DFT (r2SCAN) predicts that La at the Σ9 (114)[1-10] symmetric tilt grain boundary in bcc Mo (one solute atom per 0.84 nm²) (remark: only its sign was checked against measurements) has a Rice-Wang change in the work of separation per solute atom (negative if embrittling) (solute left where the cleavage finds it) of -1.92 eV and a change in the work of separation per area (solute left where the cleavage finds it) of -0.37 J/m².
DFT (r2SCAN) predicts that an O atom (bonded to 3 Ga; 2.35 Å from the defect) at an O vacancy with one H 2.6 Å away (charge -1; as H on metal; the missing O was bonded to 4 Ga; the metals nearest to the vacant site are Ga at 1.5 Å, Ga at 1.8 Å, Ga at 2.3 Å, Ga at 2.3 Å and Ga at 3.3 Å) in amorphous Ga2O3 (remark: not checked against measurements; a learned potential made the glass; metals trap two of the electrons; without the cell's charged background, about 0.2 eV higher per unit of positive charge; with the core hole its sign may differ) has an initial-state O 1s binding-energy shift (relative to its element's mean in the defect-free film) of 0.19 eV and an initial-state O 1s binding-energy shift (relative to the same atom without the defect) of -0.13 eV.